r²SCAN+D3(BJ) predicts that rhombohedral Zr3TiTe8 in R-3m has a lattice constant a of 7.869 Å, a lattice constant c of 20.81 Å, a density of 5.992 g/cm³, a mean distance to the nearest neighbour of 2.843 Å and a mean distance from Zr to its 6 nearest neighbours of 2.893 Å. DFT-r2SCAN gives calcite-type InBO3 a lattice constant a of 4.850 Å, a lattice constant c of 15.51 Å, a density of 5.473 g/cm³, a mean distance to the nearest neighbour of 1.538 Å and a mean distance from In to its 6 nearest neighbours of 2.174 Å. Experimentally, it has a = 4.78, c = 15.49 Å (G0_1 (calcite type)). r²SCAN+D3(BJ) predicts that Br_S (site 3 of 3) in trigonal HfZrS3Te in P-3m1 (1 in 18) has a lattice constant a of 3.718 Å, a lattice constant c of 24.69 Å, a mean distance from the doped site to its 3 nearest neighbours of 2.813 Å and a change in volume per atom of 0.501 %. DFT-r2SCAN predicts that Fe substituting for Ni (8-fold site) in Ti3Ni4 in R-3 (1 in 16) has a lattice constant a of 11.12 Å, a lattice constant c of 5.016 Å, a mean distance from the doped site to its 8 nearest neighbours of 2.484 Å and a change in volume per atom of -0.394 %. DFT-r2SCAN gives Si substituting for In in rock-salt InAs in Fm-3m (6.25% Si) a lattice constant a of 5.666 Å, a mean distance from the doped site to its 6 nearest neighbours of 2.590 Å and a change in volume per atom of -1.063 %. DFT-r2SCAN predicts that Ta_Mo in orthorhombic MgScMoO4 in Imma (12.5% Ta) has a lattice constant a of 5.678 Å, a lattice constant b of 6.373 Å, a lattice constant c of 8.862 Å and a change in volume per atom of 0.589 %. DFT-PBEsol predicts that N_S in rhombohedral KGdS2 in R-3m (12.5% N) has a lattice constant a of 3.973 Å, a lattice constant c of 21.75 Å, a mean distance from the doped site to its 3 nearest neighbours of 2.269 Å and a change in volume per atom of -3.144 %. DFT-r2SCAN gives rhombohedral Ti2V2W3 in R-3m a lattice constant a of 4.428 Å and a lattice constant c of 18.83 Å. DFT-r2SCAN gives orthorhombic Ba6Cu3AlGa20 in C222 a lattice constant a of 6.343 Å, a lattice constant b of 19.06 Å and a lattice constant c of 10.82 Å. DFT-r2SCAN predicts that Hg_Cu (site 1 of 2) in luzonite (Cu3AsS4) (1 in 15) has a lattice constant a of 5.326 Å, a lattice constant c of 10.51 Å, a mean distance from the doped site to its 4 nearest neighbours of 2.549 Å and a change in volume per atom of 2.797 %. DFT-r2SCAN predicts that cubic HfCrRuAl in F-43m has a lattice constant a of 6.278 Å. DFT-HSE06 predicts that Ca substituting for Sr (site 2 of 2) in alpha-SrSiO3 in C2/c (1 in 6) has a lattice constant a of 12.32 Å, a lattice constant b of 7.097 Å, a lattice constant c of 10.85 Å, a mean distance from the doped site to its 8 nearest neighbours of 2.581 Å and a change in volume per atom of -1.954 %. DFT-PBEsol predicts that monoclinic Ca3Co4Ga2 in C2/m has a lattice constant a of 10.32 Å, a lattice constant b of 4.087 Å, a lattice constant c of 7.976 Å, a density of 5.052 g/cm³, a mean distance to the nearest neighbour of 2.534 Å and a β of the conventional cell of 104.5 °. DFT-r2SCAN gives PbSn2ZnS4 in P1 a lattice constant a of 3.969 Å, a lattice constant b of 6.904 Å and a lattice constant c of 8.003 Å. rev-vdW-DF2 gives monoclinic HfW2O8 in C2/m a lattice constant a of 10.24 Å, a lattice constant b of 5.908 Å, a lattice constant c of 5.894 Å, a density of 6.281 g/cm³, a mean distance to the nearest neighbour of 1.810 Å and a mean distance from Hf to its 6 nearest neighbours of 2.061 Å. DFT-HSE06 gives In_V in m-LaVO4 (12.5% In) a lattice constant a of 6.848 Å, a lattice constant b of 7.281 Å, a lattice constant c of 8.399 Å, a mean distance from the doped site to its 4 nearest neighbours of 2.056 Å and a change in volume per atom of 2.070 %. DFT-r2SCAN gives tetragonal Sr2Mg2SiGe in P4mm a lattice constant a of 4.544 Å and a lattice constant c of 7.551 Å. DFT-PBEsol predicts that Sn2OFBr in P1 has a lattice constant a of 8.005 Å, a lattice constant b of 8.841 Å and a lattice constant c of 8.844 Å. DFT-HSE06 predicts that Li_Ti in ramsdellite TiO2 in Pnma (1 in 8) has a lattice constant a of 9.746 Å, a lattice constant b of 2.968 Å, a lattice constant c of 4.913 Å, a mean distance from the doped site to its 6 nearest neighbours of 2.201 Å and a change in volume per atom of 4.218 %. r²SCAN+D3(BJ) predicts that trigonal Hf2PtS4Se2 in P3m1 has a lattice constant a of 3.644 Å and a lattice constant c of 17.34 Å. DFT-r2SCAN gives Bi substituting for Sb in Zr5Al2Sb in Fmmm (1 in 4) a lattice constant a of 10.40 Å, a lattice constant b of 10.40 Å, a lattice constant c of 12.61 Å, a mean distance from the doped site to its 10 nearest neighbours of 3.083 Å and a change in volume per atom of 0.517 %. DFT-r2SCAN gives Cu_Pb (site 3 of 3) in monoclinic Pb3Sn2S4Se in C2 (1 in 15) a lattice constant a of 7.280 Å, a lattice constant b of 21.28 Å, a lattice constant c of 4.225 Å, a mean distance from the doped site to its 6 nearest neighbours of 2.938 Å and a change in volume per atom of 1.316 %. DFT-HSE06 gives monoclinic Zn2Si2P3Sb in C2 a lattice constant a of 12.07 Å, a lattice constant b of 5.546 Å, a lattice constant c of 5.601 Å, a density of 3.978 g/cm³, a mean distance to the nearest neighbour of 2.325 Å and a β of the conventional cell of 116.6 °. DFT-r2SCAN gives monoclinic Mg2Zn6S7Se in Pm a lattice constant a of 6.733 Å, a lattice constant b of 3.874 Å and a lattice constant c of 12.71 Å. DFT-r2SCAN gives Cd2ZnSSe2 in Cmc21 a lattice constant a of 12.57 Å, a lattice constant b of 7.200 Å and a lattice constant c of 6.739 Å. DFT-r2SCAN predicts that As_Ge in cubic Cr3Ge in Pm-3n (1 in 8) has a lattice constant a of 4.545 Å, a mean distance from the doped site to its 12 nearest neighbours of 2.539 Å and a change in volume per atom of -0.070 %. DFT-r2SCAN predicts that tetragonal SrMg2In9 in P4/mmm (remark: doubtful: the k-mesh, or the interpolation on it, may be too coarse) has a lattice constant a of 4.757 Å and a lattice constant c of 13.54 Å. DFT-PBEsol predicts that tetragonal NaCd2InS4 in I-42m has a lattice constant a of 6.035 Å, a lattice constant c of 11.24 Å, a density of 3.982 g/cm³, a mean distance to the nearest neighbour of 2.510 Å and a mean distance from Na to its 4 nearest neighbours of 2.689 Å. DFT-r2SCAN gives monoclinic Pb4SnS5 in C2/m a lattice constant a of 13.95 Å, a lattice constant b of 4.206 Å and a lattice constant c of 10.31 Å. DFT-r2SCAN gives orthorhombic Ca2NbNi3As4 in C222 a lattice constant a of 5.834 Å, a lattice constant b of 5.846 Å and a lattice constant c of 10.11 Å. DFT-r2SCAN predicts that monoclinic Al2SSe2 in Cm has a lattice constant a of 6.759 Å, a lattice constant b of 11.40 Å, a lattice constant c of 3.827 Å, a density of 3.332 g/cm³, a mean distance to the nearest neighbour of 2.280 Å and a mean distance from Al to its 4 nearest neighbours of 2.367 Å. DFT-r2SCAN predicts that Zn_In (site 3 of 3) in tetragonal In6As5Sb in P-4m2 (4.17% Zn) has a lattice constant a of 4.380 Å, a lattice constant c of 18.30 Å, a mean distance from the doped site to its 4 nearest neighbours of 2.499 Å and a change in volume per atom of -1.085 %.